First-principles data

Q: What does MACE-MPA-0 (machine-learned potential) give for intermetallic MgPtGa$_{3}$ in I4mm?
A: The V/N is 18.2 Å3/atom.

Q: What does PBEsol give for the iron gallium germanide Fe$_{12}$Ga$_{3}$Ge in Imm2?
A: The V/N is 11.7 Å3/atom.

Task: estimate the MACE-MPA-0 (machine-learned potential) result for intermetallic Ni$_{4}$CuAg$_{2}$ in Cmcm.
Answer: V/N 13.1 Å3/atom

Q: What does MACE-MPA-0 (machine-learned potential) give for intermetallic Ir$_{2}$Cu$_{3}$Al$_{5}$ in C2/m?
A: The V/N is 14.7 Å3/atom.